Computed values

An O atom (bonded to 2 Ga and 1 Zn; 3.72 Å from the defect) at interstitial H (charge +1; as a hydroxyl; nearest metals Ga at 2.4 Å, Zn at 2.6 Å, In at 3.0 Å, Ga at 3.1 Å and Zn at 3.3 Å) in In-Ga-Zn oxide (amorphous, 1:3:2 metal atomic ratio) was studied in r2SCAN (remark: such values missed their lab check; a learned potential made the glass), where its ¹⁷O quadrupolar coupling constant C_Q equals 3.94 MHz and its EFG asymmetry parameter η equals 0.53.
An O atom (bonded to 2 In and 2 Ga; 3.24 Å from the defect) at an O vacancy holding one H (charge -1; as H on metal; the missing O was bonded to 1 In, 2 Ga and 1 Zn; nearest metals Ga at 1.6 Å, Ga at 1.6 Å, Zn at 2.1 Å, In at 2.1 Å and In at 3.7 Å) in amorphous In-Ga-Zn oxide (In:Ga:Zn = 2:1:1) was studied in HSE06 on r2SCAN geometries (remark: such values missed their lab check; a learned potential made the glass; it may ionize in a larger cell; metals trap two of the electrons, and in HSE06 such forms are almost never as stable as charge +1; the sign means little, as η is near 1), where its ¹⁷O quadrupolar coupling constant C_Q equals 2.08 MHz.